Calculated properties

Calculations on an adlayer of atomic C on Si-terminated TaSi2(10-12) (1.53 nm² cell) with rev-vdW-DF2 (remark: the surface itself rearranges; lies above a mixture of thinner and denser layers in rev-vdW-DF2) yield a work function (7.9 per nm²) of 4.86 eV, a mean Bader charge per adsorbate (7.9 per nm²) of -2.02 e, a work function (9.8 per nm²) of 4.74 eV and a mean Bader charge per adsorbate (9.8 per nm²) of -2.07 e.
With ωB97M-V//ωB97X-D3(BJ), we obtain for the gas-phase DEA pathway from Si2HCl5 to the fragment anion SiHCl2⁻ and its neutral counterpart SiCl3 (parent molecule: pentachlorodisilane) (remark: not checked against measurements) a thermochemical threshold energy at 0 K of 0.89 eV.
With PBEsol ΔSCF on r²SCAN+rVV10 geometries, we obtain for a C atom (in C2H6NSi; bonded to 3 H and N) of the adsorbed product of the step O-SiH(NMe2)2* → O-SiH(NMeCH2)* + HNMe2 (earlier: SiH(NMe2)3 binds at O-H and loses NMe2 as HNMe2) on α-cristobalite SiO2(101) with 4.9 single silanols per nm² (coverage 0.61 per nm²) (remark: its lab check passed, but had no case like this; the product may have lower forms) a core-level C 1s binding energy (from the vacuum level of the adsorbate-free surface, calibrated to one measured line) of 291.35 eV.
With ωB97M-V without VV10//ωB97X-D3(BJ), we obtain for gaseous InEt2Cl (name: chlorodiethylindium) (remark: not checked against measurements) a mean static electronic polarizability of 15.3 Å³.
Calculations on an isolated system of one neutral platinum atom and one neutral gold atom (lowest-energy state found, classical scattering from the repulsive branch, as a function of c.m. collision energy) with scalar-relativistic PBE0 (remark: not checked against measurements) yield a momentum-transfer cross section (at 100 eV) of 5.77 Å², a momentum-transfer cross section (at 300 eV) of 3.86 Å², a momentum-transfer cross section (at 1000 eV) of 2.31 Å² and a momentum-transfer cross section (at 3000 eV) of 1.35 Å².
With ωB97X-D3(BJ), we obtain for the entrance-channel complex of the gas-phase Ir(CH2CHCH2)(CO)3 + Al(CH3)3 → Ir(CH3)(CO)3 + Al(CH2CHCH2)(CH3)2 exchange reaction (spin-zero state) an entropy at 298 K and 1 bar relative to the separated reactants of -192.2 J/(mol K) and a total Hirshfeld charge on the first reactant's atoms of 0.36 e.
With CCSD(T)//PBE0-D3(BJ), we obtain for the gas-phase reaction Zn(OtBu)2 + H2O → Zn(OH)(OtBu) + tBuOH (remark: not checked against measurements; the saddle lies below the separated products; the reactants first form a complex; the barrier from the reactants' complex may be much higher) an activation enthalpy at 298 K (one step, from separated reactants) of -26.6 kJ/mol.
With RPBE//rev-vdW-DF2, we obtain for CH3C(CH3)N(ads) → CH3C(CH2)N(ads) + H(ads) on ε-TaN(10-11) (N termination) an activation barrier from the adsorbed reactant of 0.84 eV.